Relaxed structures from a DFT study of an N vacancy near the interface of SiO2 on the polar faces of GaN

They can include metastable forms and reference structures, such as a clean host or a free molecule. Learned potentials proposed many of the starting structures, and made any amorphous part.

A periodic cell (Ga158H12N149O146Si66, charge +2, net moment 1 μB), relaxed in HSE06:
531
Lattice="11.0371 11.4701 0 -11.9201 11.4701 0 0.483 -0.349 25.1699" pbc="T T T"
N -9.146 8.855 0.441
N 2.279 8.879 0.419
N -3.007 7.219 0.503
N -3.452 18.607 0.484
N 3.26 5.843 0.642
N -6.888 11.143 0.609
N -2.086 4.173 0.673
N 0.114 6.507 0.693
N -6.052 8.021 0.692
O 5.527 8.071 0.692
N 4.538 11.103 0.667
N 5.832 16.344 0.724
N -5.647 16.358 0.733
N 2.814 17.208 0.718
N -0.271 17.951 0.73
N -1.184 1.154 0.842
N 1.013 3.489 0.789
N -0.778 9.591 0.823
N 7.69 10.306 0.818
N -3.761 10.371 0.845
N -10.033 11.946 0.817
N -2.495 15.665 0.752
N -1.214 21.022 0.786
N 1.434 11.969 0.852
N -1.613 12.681 0.907
N -4.711 13.416 0.9
N 6.747 13.377 0.892
N -7.808 14.22 0.939
N 0.589 14.955 0.874
N 3.684 14.2 0.975
Ga -3.447 5.435 1.245
Ga -7.386 9.364 1.226
Ga -0.357 4.756 1.327
Ga 1.852 7.093 1.256
Ga -1.228 7.759 1.259
Ga -4.27 8.558 1.328
Ga 3.965 9.398 1.266
Ga -10.441 10.097 1.29
Ga 0.998 10.131 1.327
Ga 1.492 18.547 1.285
Ga -1.61 19.193 1.251
Ga 0.545 1.71 1.445
Ga -2.501 2.422 1.401
Ga 2.761 4.038 1.362
Ga 4.99 6.139 1.392
Ga 7.35 8.522 1.369
Ga 9.443 10.873 1.448
Ga -5.163 11.596 1.394
Ga 6.297 11.579 1.396
Ga -8.216 12.372 1.352
Ga 3.239 12.395 1.403
Ga -0.741 16.23 1.421
Ga -3.878 16.871 1.377
Ga 4.591 17.674 1.369
Ga -2.034 10.908 1.499
Ga 0.109 13.199 1.522
Ga -2.938 13.9 1.48
Ga -6.043 14.64 1.525
Ga 5.454 14.665 1.527
Ga 2.347 15.482 1.453
N -3.411 5.501 3.235
N 1.895 7.059 3.227
N -1.226 7.789 3.237
N -7.38 9.33 3.217
N 4.093 9.299 3.207
N -1.664 19.241 3.229
N 2.768 4.005 3.303
N -0.33 4.734 3.283
N -6.479 6.261 3.306
N 4.998 6.267 3.288
N -4.283 8.547 3.275
N 7.209 8.518 3.275
N -10.457 10.075 3.251
N 1.024 10.084 3.277
N -5.168 11.605 3.344
N 6.309 11.58 3.339
N -8.246 12.376 3.317
N -3.856 16.959 3.3
N 1.472 18.524 3.256
N 0.575 1.688 3.367
N 9.412 10.839 3.373
N -2.061 10.859 3.416
N 3.232 12.366 3.354
N 0.138 13.16 3.433
N -2.967 13.917 3.409
N 8.513 13.905 3.352
N -6.053 14.674 3.426
N 5.433 14.664 3.435
N 2.335 15.456 3.379
N -0.762 16.204 3.351
Ga -2.1 4.24 3.939
Ga 3.202 5.781 3.936
Ga 0.112 6.527 3.895
Ga -2.971 7.264 3.932
Ga -6.059 8.057 3.923
Ga 5.425 8.052 3.933
Ga -9.124 8.83 3.929
Ga 2.332 8.818 3.94
Ga -10.018 11.858 3.942
Ga -0.301 18.005 3.926
Ga -1.173 21.019 3.932
Ga -1.19 1.17 3.996
Ga 0.999 3.483 3.958
Ga -5.151 5.003 3.978
Ga -0.742 9.549 3.952
Ga -3.844 10.322 3.976
Ga 7.645 10.322 3.974
Ga -6.937 11.092 3.959
Ga 4.544 11.085 3.97
Ga 1.462 11.857 3.989
Ga -1.63 12.642 4.049
Ga -4.733 13.376 4.024
Ga 6.757 13.375 4.001
Ga -7.85 14.166 3.984
Ga 3.653 14.163 4.02
Ga 0.575 14.95 4.023
Ga -2.524 15.704 4.006
Ga -5.607 16.462 4.009
Ga 2.792 17.249 3.96
Ga -3.387 18.728 3.972
N 1.001 3.465 5.889
N -2.105 4.243 5.888
N -5.169 5.003 5.919
N 3.232 5.768 5.871
N 0.128 6.524 5.858
N -2.971 7.278 5.889
N -6.051 8.053 5.889
N 5.43 8.05 5.883
N -9.127 8.834 5.884
N 2.351 8.83 5.885
N -0.729 9.56 5.896
N -3.842 10.327 5.923
N 7.638 10.319 5.914
N -6.934 11.096 5.914
N 4.546 11.086 5.918
N -10.028 11.855 5.891
N 1.452 11.853 5.928
N 9.846 12.631 5.938
N -4.747 13.392 5.948
N 6.736 13.382 5.93
N -7.846 14.172 5.928
N 0.561 14.935 5.942
N -2.544 15.717 5.935
N -5.616 16.477 5.932
N 2.793 17.237 5.898
N -0.309 17.997 5.883
N -3.408 18.746 5.909
N -1.172 21.027 5.879
N -1.633 12.636 5.982
N 3.64 14.165 5.958
Ga 0.595 1.676 6.546
Ga 2.746 3.997 6.544
Ga -0.33 4.73 6.512
Ga 1.903 7.038 6.499
Ga -1.208 7.791 6.533
Ga 9.421 10.821 6.538
Ga -8.274 12.368 6.542
Ga 8.502 13.922 6.523
Ga 1.474 18.515 6.512
Ga -1.639 19.267 6.548
Ga -3.42 5.508 6.584
Ga -6.487 6.274 6.574
Ga 4.98 6.274 6.577
Ga -4.289 8.547 6.568
Ga 7.192 8.548 6.577
Ga -7.364 9.315 6.57
Ga 4.112 9.31 6.577
Ga 1.013 10.082 6.583
Ga -2.064 10.818 6.554
Ga -5.166 11.6 6.57
Ga 6.317 11.6 6.566
Ga 3.211 12.365 6.564
Ga 0.155 13.146 6.586
Ga -2.982 13.921 6.556
Ga -6.069 14.686 6.561
Ga 5.424 14.689 6.556
Ga 2.316 15.47 6.57
Ga -0.763 16.206 6.551
Ga -3.864 16.978 6.611
Ga 0.575 21.557 6.565
N 1.928 7.043 8.42
N 8.481 13.922 8.446
N 1.488 18.517 8.434
N 0.606 1.668 8.498
N 2.716 4.01 8.478
N -0.337 4.713 8.452
N -3.445 5.506 8.543
N 4.988 6.272 8.528
N -1.215 7.796 8.481
N -4.28 8.555 8.527
N 7.198 8.554 8.529
N -7.352 9.315 8.539
N 4.128 9.312 8.54
N 1.017 10.089 8.55
N -2.043 10.808 8.495
N 9.436 10.808 8.48
N -5.156 11.607 8.518
N 6.323 11.606 8.514
N -8.28 12.373 8.489
N 3.203 12.368 8.506
N 0.167 13.138 8.532
N -2.999 13.924 8.473
N -6.079 14.699 8.498
N 5.405 14.698 8.496
N 2.278 15.48 8.503
N -0.778 16.185 8.485
N 4.55 17.741 8.531
N -1.655 19.269 8.491
N 0.574 21.563 8.537
N -3.888 16.978 8.561
Ga 0.157 6.516 8.992
Ga -1.651 12.64 9.022
Ga 9.829 12.643 9.001
Ga -0.28 17.991 9.011
Ga -2.105 4.219 9.117
Ga 2.333 8.791 9.14
Ga -6.935 11.133 9.117
Ga 4.547 11.13 9.125
Ga -4.758 13.416 9.132
Ga 6.725 13.418 9.124
Ga -7.875 14.197 9.055
Ga 3.612 14.197 9.065
Ga -2.546 15.69 9.142
Ga 1.892 20.269 9.141
Ga 0.973 3.458 9.174
Ga 3.212 5.77 9.172
Ga -2.967 7.28 9.192
Ga -6.017 8.025 9.203
Ga 5.461 8.024 9.207
Ga -0.731 9.539 9.21
Ga -3.805 10.338 9.165
Ga 7.676 10.341 9.161
Ga -10.015 11.866 9.217
Ga 1.468 11.863 9.237
Ga 0.537 14.929 9.201
Ga -5.658 16.453 9.245
Ga 5.824 16.454 9.24
Ga 2.776 17.244 9.182
Ga -3.406 18.754 9.203
Ga -1.17 21.015 9.207
N 0.22 6.518 10.855
N -1.687 12.653 10.893
N 9.792 12.654 10.873
N -7.935 14.229 10.935
N 3.546 14.227 10.945
N -0.222 17.991 10.873
N -2.124 4.206 11.052
N 3.226 5.764 11.091
N 2.375 8.798 11.083
N -3.737 10.368 11.108
N 7.742 10.369 11.102
N 4.534 11.149 11.102
N -6.947 11.153 11.094
N -4.798 13.426 11.073
N 6.681 13.427 11.068
N -2.566 15.678 11.076
N 2.784 17.237 11.101
N 1.932 20.275 11.087
N 0.893 3.429 11.19
N -2.971 7.269 11.164
N -5.996 8.053 11.217
N 5.484 8.052 11.218
N -0.688 9.483 11.243
N 0.453 14.9 11.217
N -3.411 18.742 11.171
N -1.129 20.958 11.24
N -9.992 11.877 11.269
N 1.488 11.874 11.286
N -5.705 16.426 11.251
N 5.772 16.426 11.25
Ga -7.349 9.343 11.466
Ga 4.128 9.34 11.469
Ga -0.379 4.843 11.594
Ga 8.481 13.886 11.648
Ga -0.819 16.316 11.617
Ga 0.432 1.572 11.69
Ga -1.133 7.591 11.664
Ga -1.941 10.906 11.675
Ga 9.54 10.911 11.665
Ga -5.122 11.629 11.691
Ga 6.359 11.631 11.687
Ga -8.175 12.519 11.721
Ga 3.307 12.518 11.741
Ga -0.009 13.04 11.708
Ga -3.001 13.883 11.661
Ga -6.204 14.588 11.718
Ga 5.275 14.588 11.723
Ga -1.574 19.068 11.672
Ga 2.711 3.996 11.776
Ga -3.461 5.448 11.763
Ga 1.891 6.997 11.773
Ga 2.276 15.469 11.79
Ga -3.903 16.923 11.776
Ga 1.453 18.473 11.782
Ga -4.209 8.619 11.876
Ga 7.271 8.622 11.877
Ga 1.095 10.029 11.919
Ga 0.653 21.506 11.921
Ga 4.91 6.268 11.957
Ga 4.469 17.741 11.963
O -0.862 6.049 13.043
O -1.304 17.523 13.064
O -0.964 11.804 13.178
O 10.525 11.815 13.161
O -7.037 13.532 13.195
O 4.417 13.523 13.209
H 2.715 3.925 13.305
H 1.671 6.934 13.286
H 2.296 15.4 13.319
H 1.229 18.413 13.294
O -5.285 11.299 13.426
O 6.21 11.322 13.427
O -2.983 13.459 13.42
O 8.51 13.469 13.409
O -3.296 5.299 13.551
O -3.747 16.807 13.567
O -4.075 8.944 13.665
O 7.409 8.957 13.663
O -10.019 9.77 13.669
O 1.479 9.753 13.659
O 4.785 6.395 13.779
O 4.328 17.877 13.785
Si -1.879 5.578 14.237
Si -2.102 12.399 14.245
Si 9.39 12.409 14.233
Si -2.326 17.058 14.256
Si -4.41 10.358 14.387
Si 7.082 10.374 14.382
O -2.986 11.122 14.727
O 8.509 11.13 14.719
Si -6.967 13.891 14.804
Si 4.49 13.893 14.817
O -1.328 4.253 14.949
O 3.14 8.058 14.944
O -5.867 15.099 14.898
O 5.585 15.107 14.883
O 2.671 19.535 14.943
Si -9.119 9.492 14.96
Si 2.379 9.482 14.95
O -7.942 10.62 14.97
O 3.553 10.614 14.956
O -1.8 15.718 14.963
Si 3.924 6.659 15.12
Si 3.464 18.141 15.125
O 2.816 5.468 15.298
O -1.875 6.817 15.276
O -8.421 14.371 15.316
O 2.365 16.941 15.31
O -2.299 18.285 15.312
O 3.047 14.377 15.359
O -0.896 1.684 15.451
O -1.353 13.149 15.462
O 0.976 3.495 15.687
O -5.377 10.239 15.694
O 6.119 10.252 15.691
O -6.505 12.657 15.723
O 4.963 12.659 15.735
O 0.519 14.967 15.67
Si -0.591 3.206 15.926
Si 2.488 4.013 15.914
Si -1.045 14.672 15.931
Si 2.023 15.493 15.934
O -4.142 5.849 16.027
Si -6.743 11.069 15.966
Si 4.744 11.067 15.96
O -4.539 17.281 16.073
Si -5.147 15.759 16.193
Si 6.306 15.793 16.164
O 1.519 9.582 16.301
O 1.063 21.059 16.317
Si -2.983 6.94 16.433
O 4.784 6.748 16.536
O -6.721 6.774 16.542
Si -3.401 18.393 16.475
O -3.3 8.518 16.656
O 8.173 8.495 16.7
O -4.029 14.735 16.733
O 7.445 14.786 16.694
O -0.993 9.868 16.86
O -1.447 21.322 16.878
O -6.295 15.89 17.331
O 5.159 15.911 17.308
O -1.147 3.347 17.459
O 2.637 4.113 17.496
Si -2.471 9.643 17.489
Si 0.48 9.597 17.505
Si 9 9.636 17.514
O -7.226 10.799 17.485
O 4.26 10.766 17.476
O -1.579 14.813 17.473
O 2.11 15.616 17.522
Si 0.026 21.047 17.523
O -3.384 10.963 17.692
O 8.082 10.954 17.698
Si 5.264 5.913 17.862
O -2.397 6.464 17.862
Si 4.8 17.4 17.86
O -2.81 17.935 17.913
Si -2.676 3.212 18.031
Si -3.099 14.653 18.062
O 0.53 8.18 18.311
O 0.067 19.613 18.303
O 0.891 10.799 18.53
O -10.618 10.765 18.571
O -4.906 6.417 18.7
O 6.59 6.406 18.714
O 8.098 13.295 18.797
Si 2.735 4.86 18.9
O 4.054 5.808 18.924
O -3.335 13.275 18.851
Si 2.271 16.335 18.937
O 3.587 17.286 18.919
O -2.11 9.191 19.009
O 9.366 9.213 19.046
Si -7.041 11.29 19.01
Si 4.425 11.268 18.998
Si -3.917 11.778 19.001
Si 7.545 11.798 18.985
O -3.135 4.358 19.091
Si -3.369 5.963 19.059
O -3.561 15.812 19.115
Si -3.799 17.415 19.085
O 1.446 5.796 19.176
O 5.959 11.73 19.174
O -5.506 11.754 19.164
O 3.518 12.593 19.226
O -7.949 12.613 19.262
O 0.984 17.261 19.289
Si 0.986 7.288 19.583
Si 0.517 18.776 19.616
O 2.862 3.644 19.936
O 2.458 15.1 19.947
O -7.448 10.047 20
O 4.015 10.031 20.005
Si -10.735 11.312 20.094
Si 0.739 11.317 20.06
O 1.798 19.525 20.25
O 1.634 1.384 20.293
O 2.268 8.009 20.26
O -3.339 11.066 20.347
O 8.147 11.135 20.345
O 1.212 12.845 20.308
Si 2.69 13.541 20.253
Si -8.813 13.562 20.256
Si -2.055 10.095 20.356
Si 9.4 10.132 20.383
O -2.887 6.612 20.453
O -0.795 11.096 20.492
O -3.349 18.051 20.506
O -0.247 7.119 20.645
O 10.7 11.065 20.572
O -0.74 18.685 20.676
Si -8.599 9.372 20.93
Si 2.855 9.355 20.925
O 1.657 10.424 21.045
O -9.775 10.469 21.077
Si -1.712 7.355 21.279
Si -2.213 18.886 21.303
O -1.999 8.938 21.469
O 9.328 8.975 21.505
O 3.577 13.605 21.603
O -7.952 13.688 21.621
O -8.186 8.916 22.444
O 4.783 11.402 22.414
O -6.554 11.568 22.381
O 3.243 8.916 22.478
O -1.804 6.754 22.817
Si 4.391 12.923 22.793
Si -7.111 13.002 22.786
O -2.311 18.372 22.875
O 4.891 4.646 23.398
O 2.42 5.523 23.445
O -5.735 8.975 23.438
O 5.623 13.683 23.513
O -5.909 13.832 23.543
O 4.539 15.952 23.5
O 0.747 19.115 23.513
O -1.656 2.209 23.587
O -3.071 4.39 23.607
O -0.342 4.582 23.56
O 0.977 7.816 23.552
O -2.161 13.781 23.637
O -0.827 16.152 23.567
O 1.949 16.475 23.564
O 1.044 1.056 23.685
O -4.478 6.58 23.655
O -4.961 17.885 23.712
O 4.586 7.181 23.834
O -3.136 8.657 23.828
O 7.479 8.68 23.792
Si 2.223 8.782 23.76
O 1.679 10.303 23.845
O 9.649 10.536 23.761
Ga -5.876 10.714 23.796
O -1.581 10.693 23.821
O -4.134 11.251 23.83
O 0.648 12.733 23.768
O -3.409 16.118 23.762
O 3.857 18.384 23.808
Si 1.927 20.156 23.772
Ga 0.723 6.014 23.888
Si -2.93 7.073 23.934
O -9.757 10.179 23.872
Ga 5.395 10.575 23.869
O 7.102 11.236 23.892
O -8.273 12.589 23.914
Ga 6.21 15.438 23.932
Si -3.344 17.82 23.949
Si -1.64 3.75 24.016
Si 3.875 5.682 24.014
Ga 10.331 12.235 24.038
O 3.232 12.613 23.956
Ga -5.433 15.571 23.989
Ga 0.439 17.383 23.953
Si -5.718 7.565 24.093
Si 6.085 7.771 24.098
Ga -1.092 12.393 24.107
Si -1.998 15.268 24.142
Si 3.393 16.844 24.093
Si 8.179 10.126 24.22
Si -3.036 10.187 24.249
Si -9.611 11.74 24.227
Si 1.861 11.839 24.269
H 1.469 3.079 24.938
H -0.779 20.753 24.938
H -0.35 9.347 24.977
H -4.241 13.022 25.047
H 7.166 12.988 25.039
H 1.082 14.553 25.022
H -7.245 13.854 25.096
H 4.223 13.858 25.129
